formula, symmetry, case, method, result
Al2O3 (alumina), R3m, "+3% (0001) biaxial strain, out-of-plane dimension fixed", vdW-DF3-opt2, E_strain 28.36 meV/atom; mean in-plane stress (negative in compression) 15.37 GPa
Ba3O4Sr, Pm-3m, +3% shear deformation between [110] and [001], optB88-vdW, E_strain 2.319 meV/atom; shearing stress 1.206 GPa
NOP, Cc, "+3% (001) biaxial strain, out-of-plane dimension fixed", DFT-LDA, E_strain 6.655 meV/atom; mean in-plane stress (negative in compression) 2.862 GPa
ScAl2CNO, R-3m, "+3% uniaxial strain along [11-20], other dimensions held", r2SCAN+rVV10, E_strain 11.68 meV/atom; σ_uniaxial (tensile > 0) 10.96 GPa
MgS4SeZn4, R3m, under biaxial strain of +2% in the (0001) plane, r²SCAN, E_strain 7.149 meV/atom; mean in-plane stress (negative in compression) 2.680 GPa
rock-salt BaTe, Fm-3m, +3% biaxial strain in the (110) plane, GGA-PBEsol, E_strain 12.81 meV/atom; mean in-plane stress (negative in compression) 1.611 GPa
Cd5STe4, R3m, -1.6% [1-100] uniaxial strain, GGA-PBEsol, E_strain 1.041 meV/atom; σ_uniaxial (tensile > 0) -0.644 GPa
Al2GaN4Y, Pmm2, +3.6% [010] uniaxial strain, MACE-MPA-0+D3(BJ) (machine-learned potential), E_strain 5.327 meV/atom; σ_uniaxial (tensile > 0) 3.502 GPa
BrH4ILi2O2, Pmm2, -0.5% [001] uniaxial strain, GGA-PBEsol, E_strain 0.060 meV/atom; σ_uniaxial (tensile > 0) -0.174 GPa
AcO6ScTe, P312, +1% [0001] uniaxial strain, GGA-PBEsol, E_strain 0.391 meV/atom; σ_uniaxial (tensile > 0) 1.078 GPa
Ag2Mg2P4Sr3, P-3m1, "+2% (10-10) biaxial strain, out-of-plane dimension fixed", r²SCAN, E_strain 7.816 meV/atom; mean in-plane stress (negative in compression) 2.560 GPa
tetragonal silver gallium sulfide, -, under biaxial strain of +1.5% in the (110) plane, r²SCAN, E_strain 3.179 meV/atom; mean in-plane stress (negative in compression) 1.569 GPa
Al2MnV, F-43m, "-3% [110] uniaxial strain, lateral dimensions fixed", HISS, E_strain 5.732 meV/atom; σ_uniaxial (tensile > 0) -7.637 GPa
hexagonal perovskite barium nickelate, -, "+1.5% (10-10) biaxial strain, out-of-plane dimension fixed", r²SCAN, E_strain 4.596 meV/atom; mean in-plane stress (negative in compression) 3.600 GPa
Ga2SSe, R3m, +1% [1-100] uniaxial strain, rVV10, E_strain 0.627 meV/atom; σ_uniaxial (tensile > 0) 0.834 GPa
ZnSe (zinc selenide), -, +3% [111] uniaxial strain, r²SCAN, E_strain 6.313 meV/atom; σ_uniaxial (tensile > 0) 3.103 GPa
LaLu3O6, Pmn21, under biaxial strain of +2% in the (100) plane, r²SCAN, E_strain 9.097 meV/atom; mean in-plane stress (negative in compression) 5.516 GPa
SrCO3 (strontium carbonate), R3m, "+2% [1-100] uniaxial strain, lateral dimensions fixed", MACE-MPA-0 (machine-learned potential), E_strain 2.111 meV/atom; σ_uniaxial (tensile > 0) 2.407 GPa
CdCu2S2Se2Sn, C2, under biaxial strain of +0.75% in the (001) plane, DFT-LDA, E_strain 0.629 meV/atom; mean in-plane stress (negative in compression) 0.651 GPa
LaO4Sr, Cm, under biaxial strain of +2.25% in the (100) plane, SOGGA, E_strain 3.821 meV/atom; mean in-plane stress (negative in compression) 1.807 GPa
Cu2HgSe2Te2Zr, Fmm2, under biaxial strain of +2% in the (100) plane, Hartree-Fock, E_strain 4.125 meV/atom; mean in-plane stress (negative in compression) 0.968 GPa
L21 AlCu2Ti, -, under biaxial strain of -1.6% in the (001) plane, EAM (force field), E_strain -1.511 meV/atom; mean in-plane stress (negative in compression) 0.980 GPa
YSH, P-6m2, +0.8% biaxial strain in the (11-20) plane, AM05, E_strain 1.241 meV/atom; mean in-plane stress (negative in compression) 1.721 GPa
beta-cristobalite-type germanium dioxide, I-42d, +2.4% [001] uniaxial strain, r2SCAN-L, E_strain 0.848 meV/atom; σ_uniaxial (tensile > 0) 0.625 GPa
Pt2Si2TiZr, P-4m2, under biaxial strain of -1.6% in the (100) plane, r2SCAN+D3(BJ), E_strain 9.142 meV/atom; mean in-plane stress (negative in compression) -5.305 GPa
AgAuO4Sr2, C2/m, "+1% (100) biaxial strain, out-of-plane dimension fixed", GGA-PBEsol, E_strain 1.790 meV/atom; mean in-plane stress (negative in compression) 1.831 GPa
O6Sc2Sr3, I4/mmm, under biaxial strain of -2.4% in the (001) plane, r2SCAN+rVV10, E_strain 13.87 meV/atom; mean in-plane stress (negative in compression) -6.394 GPa
stibnite-type bismuth sulfide, -, -2.4% [001] uniaxial strain, PET-OMat-S+D3(BJ) (machine-learned potential), E_strain 2.535 meV/atom; σ_uniaxial (tensile > 0) -1.394 GPa
beta-cristobalite silica, I-42d, under biaxial strain of +3% in the (110) plane, r2SCAN+D3(BJ), E_strain 7.393 meV/atom; mean in-plane stress (negative in compression) 2.651 GPa
LiCu3TiTe4, P-43m, "+4.5% biaxial strain in the (111) plane, other dimensions held", r²SCAN, E_strain 26.50 meV/atom; mean in-plane stress (negative in compression) 3.399 GPa
AlB2N3, Imm2, -1.5% [010] uniaxial strain, LAK, E_strain 3.495 meV/atom; σ_uniaxial (tensile > 0) -9.584 GPa
AsBi2In4P, I-4, under biaxial strain of -0.75% in the (001) plane, HSE, E_strain 1.066 meV/atom; mean in-plane stress (negative in compression) -0.586 GPa